HSE06 on r2SCAN geometries run on non-crystalline InGaZnO4, O atom (bonded to 3 In and 1 Zn; 3.87 Å from the defect) at interstitial H (charge -1; as H on metal; nearest metals Zn at 1.7 Å, In at 1.8 Å, Zn at 2.8 Å, In at 2.8 Å and Ga at 2.9 Å) (remark: such values missed their lab check; a learned potential made the glass; usually not the lowest form at this charge) finished: oxygen-17 quadrupolar coupling C_Q = 3.63 MHz